DFT results

Sn₂ZrBa₃O₉ [No. 164] by r2SCAN → conduction-band effective mass 0.35 m₀